Simulation summary

Q: What does r2SCANh give for Hg₄CdS₃Te₂ [Imm2]?
A: The theoretical electronic band gap is 0.2 eV.

Task: estimate the r2SCAN+rVV10 result for CrAsS4 [C2/m] (started as C2/m (form 2)).
Answer: theoretical electronic band gap 0.0 eV

Q: What does HSE06 give for Ba₂HgSbBi [Cmc2₁] (+1.5% biaxial strain in the (001) plane, other dimensions held)?
A: The theoretical electronic band gap is 0.2 eV.

Task: estimate the PBEsol result for Al₄CuCoO₈ [F4̄3m].
Answer: theoretical electronic band gap 0.0 eV